Computed values

DFT (r2SCAN) run on Zr3Ni6Ga2 (Im-3m) finished: C11 = 236 GPa, C12 = 125 GPa, C44 = 96.5 GPa
r2SCAN+rVV10 run on Bi2OSe2 (Cmc21) finished: C44 = 21.9 GPa, C55 = 25.4 GPa, C66 = 31.4 GPa
DFT (r2SCAN) run on LaIrAuGe2 (P4/nmm) finished: C11 = 197 GPa, C12 = 75.9 GPa, C13 = 107 GPa, C33 = 199 GPa, C44 = 49.9 GPa, C66 = 19.3 GPa
DFT (r2SCAN) run on Au2NiSr8 (C2/m) finished: C46 = 3.6 GPa
DFT (r2SCAN) run on Ba3LaB24 (P4/mmm) finished: C11 = 426 GPa, C12 = 25.9 GPa, C13 = 25.6 GPa, C33 = 421 GPa, C44 = 111 GPa, C66 = 113 GPa
DFT (r2SCAN) run on Pt4CoLa7 (Cm) finished: C11 = 83.5 GPa, C12 = 49.3 GPa, C13 = 38.6 GPa, C22 = 88.6 GPa, C23 = 39.8 GPa, C33 = 72.3 GPa
r2SCAN+U run on AgCoCrF6 (P-31c) finished: C11 = 110 GPa, C12 = 65.4 GPa, C13 = 44.2 GPa, C33 = 51.2 GPa, C44 = 16.1 GPa, C15 = 5.2 GPa
DFT (r2SCAN) run on MgAg4O6 (R-3m) finished: C11 = 111 GPa, C12 = 69.3 GPa, C13 = 47.9 GPa, C33 = 69.9 GPa, C44 = 24.3 GPa, C14 = 17.3 GPa
DFT (r2SCAN) run on ZnMg3N (Pm-3m) finished: C11 = 140 GPa, C12 = 48.3 GPa, C44 = 63.2 GPa
DFT (r2SCAN) run on LaCu3Ru4O12 (Im-3) finished: C11 = 396 GPa, C12 = 153 GPa, C44 = 74.1 GPa
DFT (r2SCAN) run on In4ScY3 (P4/mmm) finished: C11 = 75.0 GPa, C12 = 57.4 GPa, C13 = 58.0 GPa, C33 = 75.5 GPa, C44 = 51.1 GPa, C66 = 51.5 GPa
r2SCAN+rVV10 run on IrRhBa2Si2 (P-4m2) finished: C11 = 128 GPa, C12 = 39.7 GPa, C13 = 14.1 GPa, C33 = 29.3 GPa, C44 = 8.9 GPa, C66 = 69.0 GPa
DFT (r2SCAN) run on BiScS2 (R-3m) finished: C11 = 98.1 GPa, C12 = 40.0 GPa, C13 = 31.7 GPa, C33 = 216 GPa, C44 = 7.5 GPa, C14 = 1.1 GPa
DFT (r2SCAN) run on Mn4Zn9 (I-43m) finished: C11 = 150 GPa, C12 = 54.8 GPa, C44 = 41.2 GPa
DFT (r2SCAN) run on SnSc2Sb (Cmcm) finished: C11 = 118 GPa, C12 = 33.5 GPa, C13 = 68.6 GPa, C22 = 152 GPa, C23 = 23.9 GPa, C33 = 120 GPa
r2SCAN+rVV10 run on NaCSO3Cl3·H2O (P21/c) finished: C11 = 23.9 GPa, C12 = 10.7 GPa, C13 = 11.4 GPa, C22 = 42.8 GPa, C23 = 13.9 GPa, C33 = 26.4 GPa